formula, space group, method, result
rutile O2Pt, P42/mnm, r²SCAN, C_abs/V of a small sphere in water (400–700 nm) 4.4 μm²/μm³; C_abs/V of a small sphere in water (700–1350 nm) 1.7 μm²/μm³
Sr2NiPdO5, Cmc21, r²SCAN+U shifted to the HSE06 gap, refractive index n along [100] at λ = 589 nm 2.72; refractive index for 589 nm light polarised parallel to the b-axis 2.73; index of refraction for c-polarized light (589 nm) 2.40